Simulation summary

HfZr₂Cu₃Al₃ in Amm2
functional: r²SCAN
Bader partial charge averaged over Hf sites: 1.45 e
Bader partial charge averaged over Zr sites: 1.45 e
Bader partial charge averaged over Cu sites: -2.29 e
Bader partial charge averaged over Al sites: 0.84 e

Sr₃SnSe₄ in P4/mmm
functional: r2SCAN+rVV10
Bader partial charge averaged over Sr sites: 1.50 e
Bader partial charge averaged over Sn sites: 0.92 e
Bader partial charge averaged over Se sites: -1.35 e